Calculated properties

## MgInVCl6 in P312, (11-20) surface plane, d_slab = 12.6 Å
mBEEF results
electron affinity χ: 6.01 eV

## FrVTe2 in C2/c, (001) surface plane, d_slab = 5.6 Å
HISS results
remark: doubtful: this k-mesh is coarse for a metal
electron affinity χ: 3.95 eV

## RbCl2F in P4/mmm, (110) surface plane, d_slab = 14.0 Å
r2SCAN results
electron affinity χ: 3.72 eV

## NaLiZnSe2 in C2/m, (010) surface plane, d_slab = 8.1 Å
HSE06 results
electron affinity χ: 2.70 eV